With r2SCAN ΔSCF on r2SCAN+rVV10 geometries, we obtain for a C atom (in COS; bonded to O and S, and to O of the surface) of reacted COS (turned into CHO2S (with OH from the slab, on Hf)) on hydroxylated m-HfO2(-111) with terminal and bridging OH coverages of 2.3 and 2.3 nm⁻² (coverage = 0.76/nm2) (remark: not checked against measurements; other products may be lower) an initial-state C 1s binding-energy shift referenced to C with O and S neighbors in gas-phase COS of 0.84 eV. Calculations on a C atom (in C3H5O2; bonded to 2 O and C) of reacted EtCOOH (split into C3H5O2 (on Zr) and H (on O)) on bare m-ZrO2(-111) surface (coverage = 0.75/nm2) with r2SCAN ΔSCF on r2SCAN+rVV10 geometries (remark: not checked against measurements; other products may be lower) yield an initial-state part of the C 1s shift (relative to C bonded to 2 O and C in gaseous EtCOOH) of 0.62 eV.